First-principles data

Co dissolved interstitially in low-k organosilicate glass (SiCOH) with two CH3 groups for every three Si, charge -1 e, most stable site in each amorphous cell, cell-averaged | r2SCAN (remark: this method missed its lab check; the glass is a bond-switching model) | distance from Co to its nearest atom 1.65 Å